DFT results

Al1 O4 Ta1 in No. 216, at the lattice parameters of AlVO4 | PBEsol+U | lowest optical phonon at the zone centre (negative if imaginary) -208.3 cm⁻¹
TaW2C2 in Immm | DFT-HSE06 (remark: without LO-TO splitting) | top optical phonon 735 cm⁻¹
S6 Sn1 Ti1 Zr1 in No. 156, at the lattice parameters of ZrTiSnSe6 | r2SCAN+D3(BJ) | mean distance to the nearest neighbour 2.558 Å | mean distance from the S site to its 3 nearest neighbours 2.558 Å
Hf1 Mo1 S3 Te1 in No. 156, ε_biax = +1.6% in the (0001) plane, all other strains zero | rVV10 (remark: without LO-TO splitting) | top optical phonon 362 cm⁻¹